BaCaZn2Ge2 in P-3m1, no spin | r2SCAN | volume per atom: 24.4 Å3/atom
Y5Al3C4 in C2/m | r2SCAN | volume per atom: 18.4 Å3/atom
MnNi$_4$ in Cmmm | r2SCAN | volume per atom: 11.1 Å3/atom
Mn4OF6 in P42/nmc | r2SCAN+U | volume per atom: 12.0 Å3/atom